Compound, Space group, Case, Functional, Result
Zr5Ga4, P63/mcm, "wavelength: 1550, thickness: 10", DFT-PBEsol, minimum plasma energy over polarizations 1.85 eV; median-to-maximum ratio of the plasma frequencies along the three principal axes 0.47; 1550 nm reflectivity 65 %; localized surface plasmon resonance quality factor −ε_1/ε_2 at 1550 nm 0.21; CIE L* 76; a* 3
Sc₄CoRu₃, I4/mmm, -, DFT (r2SCAN), mass density 6.95 g/cc; decomposition energy ΔE_d (compound minus competing phases) 8 meV per atom; E_coh per atom 5.47 eV per atom; Fermi-level density of states 0.65 per eV per atom
CoRhAs (001), Pnma, -, DFT (r2SCAN), vacuum work function 4.53 eV
Nb₅Ir, Cmmm, -, DFT (r2SCAN), formation energy per atom -0.30 eV per atom